Computed values

| Compound | Symmetry | Case | Theory | Result |
|---|---|---|---|---|
| Cd3ZnSeTe3 | R3m | -1.5% biaxial strain in the (10-10) plane | Stillinger-Weber (force field) | E(ε) − E(0) 3.908 meV atom⁻¹; direction-averaged in-plane stress σ_ip (positive for tension) -1.354 GPa |
| AsO6SbSc2 | R3m, rhombohedral | (10-10) in-plane biaxial strain of +1.6% | LDA | E(ε) − E(0) 3.006 meV atom⁻¹; direction-averaged in-plane stress σ_ip (positive for tension) 2.157 GPa |
| AlIrLi2O4 | P2/m, monoclinic | (100) in-plane biaxial strain of +2% | r²SCAN | E(ε) − E(0) 9.205 meV atom⁻¹; direction-averaged in-plane stress σ_ip (positive for tension) 8.075 GPa |
| AuPt5 | P4/mmm, tetragonal | (001) in-plane biaxial strain of -2.4% | EAM (force field) | E(ε) − E(0) 7.453 meV atom⁻¹; direction-averaged in-plane stress σ_ip (positive for tension) -3.393 GPa |
| Ca2SSe | R-3m, rhombohedral | +0.75% uniaxial strain parallel to [0001] | LDA | E(ε) − E(0) 0.332 meV atom⁻¹; uniaxial stress (+ tensile, − compressive) 0.620 GPa |
| wurtzite BeO | P6_3mc, hexagonal | strained +6.75% in shear between [1-100] and [11-20] | Tersoff (force field) | E(ε) − E(0) 19.09 meV atom⁻¹; shear stress σ_s 12.46 GPa |
| α-Ga2O3 | R-3c | +4.5% uniaxial strain along [1-100] | r²SCAN | E(ε) − E(0) 16.34 meV atom⁻¹; uniaxial stress (+ tensile, − compressive) 11.55 GPa |
| NaPRb2 | P6_3/mmc, hexagonal | (0001) in-plane biaxial strain of -0.75% | PET-OMAD-S (machine-learned potential) | E(ε) − E(0) 0.391 meV atom⁻¹; direction-averaged in-plane stress σ_ip (positive for tension) -0.252 GPa |
| InGa2P2Sb | Imm2 | -1.5% uniaxial strain along [010] | r²SCAN | E(ε) − E(0) 1.887 meV atom⁻¹; uniaxial stress (+ tensile, − compressive) -1.646 GPa |
| NPY10 | P2/m, monoclinic | (001) in-plane biaxial strain of +3% | PET-OMat-S (machine-learned potential) | E(ε) − E(0) 16.04 meV atom⁻¹; direction-averaged in-plane stress σ_ip (positive for tension) 2.856 GPa |
| Cd3S3TeZn | P3m1, trigonal | (0001) in-plane biaxial strain of +1.5% | PET-OMat-S (machine-learned potential) | E(ε) − E(0) 2.620 meV atom⁻¹; direction-averaged in-plane stress σ_ip (positive for tension) 1.026 GPa |
| AsCu3S4 | P-43m, cubic | +1% uniaxial strain parallel to [110] | HSE06 | E(ε) − E(0) 0.508 meV atom⁻¹; uniaxial stress (+ tensile, − compressive) 0.887 GPa |
| GeS2 | Fdd2, orthorhombic | strained +1.5% in shear between [001] and [010] | PET-OMAD-S (machine-learned potential) | E(ε) − E(0) 0.129 meV atom⁻¹; shear stress σ_s 0.082 GPa |
| Al2N5Sc3 | R-3m, rhombohedral | (0001) in-plane biaxial strain of +2% | r²SCAN | E(ε) − E(0) 13.79 meV atom⁻¹; direction-averaged in-plane stress σ_ip (positive for tension) 10.53 GPa |
| Si5Sn | P3m1, trigonal | (0001) in-plane biaxial strain of -1.5% | optB88-vdW | E(ε) − E(0) 5.843 meV atom⁻¹; direction-averaged in-plane stress σ_ip (positive for tension) -2.752 GPa |
| Ge2SiSn | Fmm2, orthorhombic | (010) in-plane biaxial strain of +3% | GFN1-xTB (tight binding) | E(ε) − E(0) 11.22 meV atom⁻¹; direction-averaged in-plane stress σ_ip (positive for tension) 2.227 GPa |